DFT results

Q: What does DFT (r2SCAN) give for tetragonal LaYSc2Zn2In2 (No. 115) (remark: doubtful: the cell and its end members may not have kept one structure)?
A: The energy relative to the composition-weighted average of YScZnIn and LaScZnIn in their P42/mmc forms is -4.410 meV/atom.